Computed values

compound & space group & functional & remark & formation energy per atom [eV/atom] \\
\hline
Ca$_2$AgGa$_3$Ge$_4$ & P-4m2, No. 115 & PBEsol & - & -0.30 \\
Y6LaSbO12 & R-3 & LAK & doubtful: it includes the strain energy of another functional's geometry & -3.49 \\